At the transition-state theory on r2SCAN+rVV10 level, one Ne atom in amorphous Ta2O5 (at one cell's bottleneck, in a ring of 5 Ta and 5 O atoms, centred 1.82 Å from the nearest atom of the undisturbed glass, closest contact Ne to O 2.48 Å) (remark: not checked against measurements; a learned potential made the glass; the top is approximate, as no saddle converged; uncertain by an order of magnitude or more; a real film may be far more permeable) shows a log10 of the permeability in mol/(m s Pa) (that cell's, dilute gas, 25 °C) of -21.3, a log10 of the permeability in mol/(m s Pa) (that cell's, dilute gas, 200 °C) of -18.6 and a log10 of the permeability in mol/(m s Pa) (that cell's, dilute gas, 400 °C) of -17.1.
At the r2SCAN+rVV10 level, planar-constrained hexagonal h-GaN with 12.5% of the cations replaced by Sr and 12.5% by Hf (stress-free, one quasi-random Ga36Sr6Hf6N48 cell) shows an effective coordination number of Ga of 3.6, a mean bond length of Ga of 1.968 Å, an effective coordination number of Hf of 4.6, a mean bond length of Hf of 2.106 Å, an effective coordination number of Sr of 4.7 and a mean bond length of Sr of 2.404 Å.
According to optB88-vdW//rev-vdW-DF2, H$_2$ adsorbed on Rh(211) with an H precoverage of 15.0 nm⁻² (1.07 nm² cell) (remark: a rough estimate, and no saddle) has an energy to press the molecule through the layer, relative to the gas of 0.17 eV.
At the HSE06//r2SCAN+rVV10 level, the reaction H(surface) + 1/2 Br2(g) → Br(surface) + 1/2 H2(g) on Ge(111):H (one H per top Ge atom) after 4.8 nm⁻² of the H is displaced by Br (1.25 nm² cell) (remark: r2SCAN+rVV10 missed its lab check on metals) shows a mean reaction energy (from zero up to this coverage) of -1.16 eV.
At the r2SCAN+rVV10 level, the band of the bend of CH bonded to two C and Pt (mixed with the C-C stretch of CH bonded to two C and Pt; the 2nd highest in wavenumber of 4 such; one mode per cell) at the reacting site after the step Pt(MeCp)Me3 → C9H15Pt* + H* (Pt(MeCp)Me3 dissociates at a C-H bond of the ring's methyl) on clean Ir(111) (1.0 nm² cell) (remark: the product may have lower forms) shows a share of the named motion in the band of 70 %.
According to r2SCAN, a complex of a Si-on-C antisite and a Si-on-C antisite in 4H-carborundum (4H polytype, charge +1, Cs symmetry, local vibrational mode: the 2nd highest of 3, in a phonon gap) (remark: its lab check passed, but had no case like this) has an isotope shift of the harmonic wavenumber (³⁰Si in place of ²⁸Si at the defect's Si) of -8.5 cm-1.
According to r2SCAN+rVV10, the reaction Si-N + H2 → Si-H + H-N of one molecule with one Si-N bond in vitreous Hf$_2$Si$_2$O$_5$N$_2$ (at one 1.68 Å bond picked for a low transition state, with the attacked Si bonded to 2 O and 2 N, and the leaving N to 2 Si and 1 Hf at angles of 121° and 128° to the bond) (remark: a learned potential made the glass; other bonds change too; the attacked bond doesn't fully break) has a zero-point correction to the transition-state energy (relative to the free gas and the empty glass) of 0.15 eV and a zero-point correction to the reaction energy (from the free gas and the empty glass) of 0.25 eV.
According to r2SCAN+rVV10, the band of the Si-O stretch of OH bonded to Si (mixed with the bend of OH bonded to Hf and Si; motion of the slab's own bonds; 2 modes per cell) at the reacting site after the step Hf-O-H* + Zr(NMe2)4 → Hf-O-Zr(NMe2)3* + HNMe2 (earlier: HfCl4 binds at O-H and loses Cl as HCl, then H2O replaces the grafted group's Cl with OH, releasing HCl (three times)) on hydroxylated (101) face of α-cristobalite SiO$_2$ with 4.9 OH nm⁻² present as single silanols (1.6 nm² cell) (remark: the product may have lower forms) has a mean length of the stretching bonds of 1.602 Å, a Cartesian force constant between the bond's two atoms (along the bond) of 29.4 eV/Å² and a share of the named motion in the band of 45 %.